## GaP:Si (F-43m, N_Si = 7.7×10²⁰ cm⁻³, 3.12% of Ga sites), periodic array of neutral dopants, at the undoped r2SCAN lattice, no spin-orbit coupling
HSE06 on r2SCAN geometries results
remark: not checked against measurements
number of free electrons per dopant: 1
calculated band gap of the undoped host: 2.262 eV

## clean InSb (110), neutral Be atom on In's site, 1.80 nm² cell
RPBE//r2SCAN+rVV10 results
remark: r2SCAN+rVV10 missed its lab check
segregation energy from the sixth atomic layer to the top atomic layer (negative if favourable): 0.45 eV
segregation energy from the sixth atomic layer to the second atomic layer (negative if favourable): 0.16 eV
segregation energy from the sixth atomic layer to the third atomic layer (negative if favourable): 0.00 eV
segregation energy from the sixth atomic layer to the fourth atomic layer (negative if favourable): 0.02 eV

## non-crystalline In-Zn oxide of metal composition In:Zn = 2:1, O atom (bonded to 2 In and 2 Zn at 1.98 to 2.23 Å), defect-free, quenched sample 6
r2SCAN with semicore states results
remark: such values missed their lab check; a learned potential made the glass
quadrupole coupling C_Q of ¹⁷O: 1.39 MHz

## dissociation of adsorbed AlHI2 into AlHI* and I* on Al-terminated NiAl(100)
r2SCAN+rVV10//rev-vdW-DF2 results
remark: the same calculation in rev-vdW-DF2 missed its lab check; the saddle has no imaginary mode on a rigid slab; an earlier saddle may be higher
activation barrier from the adsorbed reactant: 0.01 eV
energy of the transition state relative to the gas-phase reactant: -3.07 eV

## gas-phase dissociative ionization e⁻ + Te(NEtMe)2 → Te(NEtMe) + NEtMe⁺ (rearranged) + 2 e⁻
PBE0-D3(BJ)//ωB97X-D3(BJ) results
remark: not checked against measurements
thermochemical threshold energy at 0 K: 6.90 eV

## wurtzite AlN, substitutional zirconium impurity at the aluminum site paired with a substitutional beryllium impurity at the aluminum site, charge +1, spin 1/2, about C1 symmetry, nucleus: Al with 4 N at 1.87 to 1.90 Å, 1.89 Å from the atom with the most spin, the lower in isotropic coupling's size of 2 such
HSE results
remark: the isotropic part lacks core polarization
isotropic ²⁷Al hyperfine coupling a: -27.4 MHz
axial ²⁷Al hyperfine coupling b (A∥ = a + 2b): 1.06 MHz

## an O vacancy with added 2 H near the interface of amorphous Al2O3 on β-Ga2O3(-201), 0.7 Å into the amorphous Al2O3 from interface 2
HISS results
remark: one site in one model; a lower structure may be missing; not checked against measurements
binding energy (positive if bound) relative to 2 free H atoms (charge +2 before and after): 4.74 eV

## In-Ga-Zn oxide (amorphous, 2:1:3 metal atomic ratio), O atom (bonded to 1 In and 3 Zn; 3.28 Å from the defect) at an O vacancy holding one H (charge -1; as H on metal; the missing O was bonded to 1 In and 3 Zn; nearest metals In at 1.6 Å, Zn at 2.0 Å, Zn at 2.0 Å, Zn at 2.2 Å and Zn at 3.1 Å)
r²SCAN results
remark: such values missed their lab check; a learned potential made the glass; it may ionize in a larger cell; metals trap two of the electrons, and in HSE06 such forms are almost never as stable as charge +1
quadrupole coupling C_Q of ¹⁷O: 0.89 MHz
field-gradient asymmetry η: 0.43